Computed values

| Compound | Symmetry | System | Functional | Remark | m$_e$* [m0] |
|---|---|---|---|---|---|
| orthorhombic KCNS | - | +3% axial strain in the [100] direction | SCAN | doubtful | 0.87 |
| Ba2 O6 Te1 Zn1 | R$\bar{3}$m, #166 | - | DFT (r2SCAN) | - | 0.38 |
| As1 I1 Te1 | C2, #5 | - | LAK | - | 0.46 |
| As1 K3 P2 | C2/c, #15 | +1.6% axial strain in the [100] direction | optPBE-vdW | doubtful | 1.63 |
| Mg4 Se5 Sn1 | R$\bar{3}$m, #166 | - | DFT (r2SCAN) | - | 0.29 |
| Bi1 H1 Mg1 Ra1 | P3m1, #156 | - | r²SCAN+SOC | doubtful | 0.22 |
| F2 Nb1 O8 Ti2 V1 | Cm, #8 | - | DFT-PBEsol | - | 1.30 |
| Fe1 P4 Ru1 | P2/m, #10 | -1% isotropic strain within the (001) plane | DFT (r2SCAN) | - | 1.14 |
| C16H11IO | P1 | - | r²SCAN+D3(BJ) | doubtful | 5.01 |
| Cd2 Mg6 S5 Te3 | P3m1, #156 | +1% isotropic strain within the (0001) plane | DFT-PBEsol | - | 0.22 |
| sodium chloride | R3m, #160 | +3% isotropic strain within the (11$\bar{2}$0) plane | DFT-PBEsol | - | 0.48 |
| barium zinc tungstate | Fm$\bar{3}$m, #225 | lattice parameters set to Sr$_2$ZnWO$_6$ values | AM05 | - | 1.41 |